Computed values

At the transition-state theory on rev-vdW-DF2//r2SCAN+rVV10 level, the etch step (*Si)2(*SiH)SiH + HBr(g) → (*Si)2(*SiH)SiBr + H2(g) (HBr replacing H) on Si(100) 2×1 with both atoms of every dimer bearing one H (1.18 nm² surface cell) (remark: r2SCAN+rVV10 missed its lab check on barriers) shows a log10 r (r in s⁻¹ per free site) from the gas phase at 1 Torr, 25 °C of -12.2, a log10 r (r in s⁻¹ per free site) from the gas phase at 1 Torr, 250 °C of -5.6, a log10 r (r in s⁻¹ per free site) from the gas phase at 1 Torr, 600 °C of -2.0, a common logarithm of the elementary-step rate constant in s⁻¹ at 25 °C, referenced to the adsorbed state of -5.3 and a common logarithm of the elementary-step rate constant in s⁻¹ at 250 °C, referenced to the adsorbed state of 2.2.
According to transition-state theory on RPBE//r2SCAN+rVV10, the etch step (*O)3Si(CH3) + H2O(g) → (*O)2Si(CH3)(OH) + *OH (H2O breaking the Si-O back bond) on hydroxylated α-cristobalite SiO2(101) (4.9 OH/nm², single silanols) (1.63 nm² surface cell) (remark: r2SCAN+rVV10 missed its lab check on barriers) has a log₁₀ of the barrier-crossing rate (s⁻¹ per free site) from the gas phase at 25 °C and 1 Torr of -29.5, a log₁₀ of the barrier-crossing rate (s⁻¹ per free site) from the gas phase at 250 °C and 1 Torr of -16.0, a log₁₀ of the barrier-crossing rate (s⁻¹ per free site) from the gas phase at 600 °C and 1 Torr of -8.7, a decadic logarithm of the barrier-crossing rate constant in s⁻¹ from the adsorbed state at 25 °C of -23.0 and a decadic logarithm of the barrier-crossing rate constant in s⁻¹ from the adsorbed state at 250 °C of -8.2.